Computed values

[r2SCAN] 4H-silicon carbide, substitutional Al on the C site, 4H polytype, charge -1, on the C site with 4 Si at 1.89 Å, atom: C with 4 Si at 1.84 to 1.89 Å, 3.2 Å from the defect (remark: metastable, as the same atoms form a lower defect): Bader charge of C (ground state) = -2.75 e, change in the Bader charge of C (from the perfect crystal) = -0.02 e
[r2SCAN on r2SCAN+rVV10 geometries] hydroxylated hexagonal La₂O₃(0001) with a surface OH concentration of 10.0 × 10¹⁴ cm⁻², C atom (bonded to H, N and C; one of 2 alike) of intact adsorbed pyridine, adsorbed at an areal density of 0.83/nm² (remark: one of several forms of this termination; the surface is metastable, as it has a lower form): Bader charge of C (ground state) = 0.52 e
[r2SCAN on r2SCAN+rVV10 geometries] dimerized Si(100) (2×1) with a monolayer of F, one on each dimer atom, C atom (bonded to 3 H and N; C-N 1.45 Å; one of 6 alike) of intact adsorbed Sn(NMe2)4, adsorbed at an areal density of 0.85/nm² (remark: at best metastable, as a reacted form is lower): Bader charge of C (ground state) = 0.36 e, Bader charge of C (with the core hole, counting its charge) = -0.75 e, adsorbate's gain of Bader electrons with the core hole (which overstates the charge transfer) = 0.12, range of the initial-state C 1s shifts over the like atoms (highest less lowest) = 0.44 eV
[r2SCAN on r2SCAN+rVV10 geometries] (101̄0) surface of β-Si₃N₄ with NH₂ and NH coverages of 4.5 and 4.5 nm⁻², C atom (in C5H7O2, which has no bond to the surface; bonded to 3 H and C; one of 2 alike) of reacted acetylacetone (enol) (split into C5H7O2 (with no bond to the surface) and H (on N)), adsorbed at an areal density of 0.76/nm² (remark: other products may be lower): Bader charge of C (ground state) = -0.05 e, Bader charge of C (with the core hole, counting its charge) = -1.14 e, adsorbate's gain of Bader electrons with the core hole (which overstates the charge transfer) = 0.08, range of the initial-state C 1s shifts over the like atoms (highest less lowest) = 0.07 eV
[r2SCAN on r2SCAN+rVV10 geometries] pristine Ta(110), C atom (bonded to O and 2 C, and to 2 Ta of the surface) of intact adsorbed acetylacetone (enol), adsorbed at an areal density of 0.81/nm²: Bader charge of C (ground state) = 0.09 e, Bader charge of C (with the core hole, counting its charge) = -0.70 e, adsorbate's gain of Bader electrons with the core hole (which overstates the charge transfer) = 0.74
[r2SCAN on r2SCAN+rVV10 geometries] (1̄11)-oriented monoclinic HfO₂ after surface hydroxylation (2.3 × 10¹⁴ terminal and 2.3 × 10¹⁴ bridging OH groups/cm²), C atom (bonded to 3 H and O; C-O 1.39 Å) of intact adsorbed Ti(OMe)4, adsorbed at an areal density of 0.76/nm² (remark: a bond of the surface opens): Bader charge of C (ground state) = 0.54 e, Bader charge of C (with the core hole, counting its charge) = -0.54 e, adsorbate's gain of Bader electrons with the core hole (which overstates the charge transfer) = 0.21
[r2SCAN on r2SCAN+rVV10 geometries] fluorinated anatase TiO₂(101), with 5.2 terminal F and 5.2 bridging F per nm², C atom (bonded to 3 H and C) of intact adsorbed EtOH, adsorbed at an areal density of 0.86/nm²: Bader charge of C (ground state) = 0.05 e, Bader charge of C (with the core hole, counting its charge) = -1.10 e, adsorbate's gain of Bader electrons with the core hole (which overstates the charge transfer) = 0.11
[r2SCAN on r2SCAN+rVV10 geometries] pristine Cu(111), C atom (bonded to H, 2 C and Ir; one of 5 alike) of intact adsorbed (1,3-cyclohexadiene)(methylcyclopentadienyl)iridium, adsorbed at an areal density of 0.67/nm² (remark: partly dissociated, with a bond stretched by over 18%): Bader charge of C (ground state) = -0.08 e, Bader charge of C (with the core hole, counting its charge) = -1.12 e, adsorbate's gain of Bader electrons with the core hole (which overstates the charge transfer) = 0.85, range of the initial-state C 1s shifts over the like atoms (highest less lowest) = 0.57 eV
[r2SCAN on r2SCAN+rVV10 geometries] dried amorphous SiO₂ substrate with exposed, strained silicon sites and 1.4 × 10¹⁴ free OH groups per cm², C atom (bonded to H and 2 C; C-C 1.36 to 1.44 Å; one of 2 alike) of intact adsorbed MgCp2, adsorbed at an areal density of 0.69/nm² (remark: one small patch, and a learned potential made the glass; the surface is metastable, as it has a lower form; partly dissociated, with a bond stretched by over 18%; at best metastable, as a reacted form is lower): Bader charge of C (ground state) = -0.08 e, Bader charge of C (with the core hole, counting its charge) = -1.22 e, adsorbate's gain of Bader electrons with the core hole (which overstates the charge transfer) = 0.12, range of the initial-state C 1s shifts over the like atoms (highest less lowest) = 0.18 eV
[r2SCAN on r2SCAN+rVV10 geometries] bare Cu2O(111), C atom (in C3H9Si; bonded to 3 H and Si; one of 2 alike) of reacted SiMe3Cl (split into C3H9Si (on Cu and O) and Cl (on Cu)), coverage 0.81 per nm² (remark: another termination may be more stable; the surface is metastable, as it has a lower form; includes a rearrangement of the slab; other products may be lower): Bader charge of C (ground state) = -0.85 e, Bader charge of C (with the core hole, counting its charge) = -1.47 e, adsorbate's gain of Bader electrons with the core hole (which overstates the charge transfer) = 0.17, range of the initial-state C 1s shifts over the like atoms (highest less lowest) = 0.21 eV
[r2SCAN on r2SCAN+rVV10 geometries] fluorinated wurtzite ZnO(10-10), with 11.9 F per nm², C atom (bonded to H, O and 2 C) of intact adsorbed iPrOH, coverage 0.75 per nm² (remark: the surface is metastable, as it has a lower form; a bond of the surface opens): Bader charge of C (ground state) = 0.48 e, Bader charge of C (with the core hole, counting its charge) = -0.58 e, adsorbate's gain of Bader electrons with the core hole (which overstates the charge transfer) = 0.12
[r2SCAN on r2SCAN+rVV10 geometries] clean (100) surface of TiN, C atom (bonded to H and C, and to Ti of the surface; one of 2 alike) of intact adsorbed C2H2, adsorbed at an areal density of 0.86/nm²: Bader charge of C (ground state) = -0.51 e, Bader charge of C (with the core hole, counting its charge) = -1.30 e, adsorbate's gain of Bader electrons with the core hole (which overstates the charge transfer) = 0.78
[r2SCAN on r2SCAN+rVV10 geometries] hydroxylated (111)-oriented slab of bixbyite In₂O₃ with 3.4 bridged OH groups per nm², C atom (in C5HF6O2; bonded to H and 2 C) of reacted hexafluoroacetylacetone (enol) (split into C5HF6O2 (on In) and H (on O)), adsorbed at an areal density of 0.56/nm² (remark: other products may be lower): Bader charge of C (ground state) = 0.11 e, Bader charge of C (with the core hole, counting its charge) = -1.25 e, adsorbate's gain of Bader electrons with the core hole (which overstates the charge transfer) = 0.22
[r2SCAN on r2SCAN+rVV10 geometries] O-covered Mo(110) (0.50 ML, threefold sites, 2×1), C atom (in C4H10N; bonded to 3 H and C; C-C 1.52 Å) of reacted Hf(NEt2)4 (split into C12H30HfN3 (on O) and C4H10N (on Mo)), adsorbed at an areal density of 0.55/nm² (remark: other products may be lower): Bader charge of C (ground state) = 0.06 e, Bader charge of C (with the core hole, counting its charge) = -1.08 e, adsorbate's gain of Bader electrons with the core hole (which overstates the charge transfer) = 0.42
[r2SCAN on r2SCAN+rVV10 geometries] clean C54 TiSi₂(001) surface, C atom (bonded to 3 H and N; one of 8 alike) of intact adsorbed Ta(NMe2)5, adsorbed at an areal density of 0.64/nm² (remark: the thin slab distorts; the surface is metastable, as it has a lower form; at best metastable, as a reacted form is lower): Bader charge of C (ground state) = 0.38 e, range of the initial-state C 1s shifts over the like atoms (highest less lowest) = 0.41 eV
[r2SCAN] Mo₃Al (space group Pm3̄n, no. 223), one C atom captured by the Al monovacancy, C at a site neighboring 6 Mo: Bader charge of C = -1.21 e, Bader volume of C = 11.8 Å³
[r2SCAN] single C atom inserted into amorphous W₂C, one cell, lowest-energy site, 5 × W at 2.03, 2.07, 2.09, 2.12, 2.18 Å (remark: a learned potential made the glass): Bader charge of C = -1.43 e, rough partial volume of C = 5.7 Å³, largest displacement of a host atom (one of C) = 0.22 Å
[r2SCAN on r2SCAN+rVV10 geometries] pristine Pd(111), C atom (bonded to 3 C and Ru) of intact adsorbed Ru(EtCp)2, adsorbed at an areal density of 0.95/nm² (remark: partly dissociated, with a bond stretched by over 18%): Bader charge of C (ground state) = -0.10 e, Bader charge of C (with the core hole, counting its charge) = -1.22 e, adsorbate's gain of Bader electrons with the core hole (which overstates the charge transfer) = 0.85
[r2SCAN on r2SCAN+rVV10 geometries] Ru(0001), with a full layer of H in fcc hollows, C atom (in C16H40N4Ta, which has no bond to the surface; bonded to 2 H, N and C; one of 6 alike) of reacted Ta(NtBu)(NEt2)3 (turned into C16H40N4Ta (with H from the slab, with no bond to the surface)), coverage 0.63 per nm² (remark: other products may be lower): Bader charge of C (ground state) = 0.42 e, range of the initial-state C 1s shifts over the like atoms (highest less lowest) = 0.69 eV
[r2SCAN on r2SCAN+rVV10 geometries] pristine Pt(111), C atom (bonded to H and 2 C, and to Pt of the surface; one of 3 alike) of intact adsorbed pyridine, adsorbed at an areal density of 0.94/nm²: Bader charge of C (ground state) = -0.08 e, Bader charge of C (with the core hole, counting its charge) = -1.16 e, adsorbate's gain of Bader electrons with the core hole (which overstates the charge transfer) = 0.86, range of the initial-state C 1s shifts over the like atoms (highest less lowest) = 0.10 eV
[r2SCAN on r2SCAN+rVV10 geometries] bare monoclinic-phase ZrO₂ (1̄11) substrate, C atom (bonded to O and Co; one of 5 alike) of intact adsorbed dicobalt hexacarbonyl tert-butylacetylene, adsorbed at an areal density of 0.75/nm² (remark: at best metastable, as a reacted form is lower; less sure, as electrons probably drifted into a level that the hole pulls down): Bader charge of C (with the core hole, counting its charge) = 0.45 e, adsorbate's gain of Bader electrons with the core hole (which overstates the charge transfer) = 0.15